DFT results

An O atom (bonded to 3 In and 1 Zn; 3.33 Å from the defect) at an O vacancy holding one H (charge +1; as H on metal; the missing O was bonded to 1 Ga and 2 Zn; nearest metals Ga at 1.8 Å, Zn at 1.9 Å, Zn at 2.1 Å, Zn at 2.9 Å and Ga at 3.3 Å) in amorphous 2:1:3 indium-gallium-zinc oxide was studied in r²SCAN (remark: not checked against measurements; a learned potential made the glass; without the cell's charged background, about 0.2 eV higher per unit of positive charge; with the core hole its sign may differ), where its initial-state O 1s binding-energy shift (relative to its element's mean in the defect-free film) equals -0.48 eV and its initial-state O 1s binding-energy shift (relative to the same atom without the defect) equals -0.26 eV.

an extra Si atom in amorphous Ta39Al14N47 (relaxed from the largest voids, mean over sites) was studied in PBEsol on r2SCAN geometries (remark: the same calculation in r2SCAN missed its lab check; a learned potential made the glass; some hops end in hardly any well; single hops understate the barrier to diffusion), where its barrier of the easiest single hop equals 1.15 eV and its solution energy at the easiest hop's saddle (against bulk Si) equals 2.51 eV.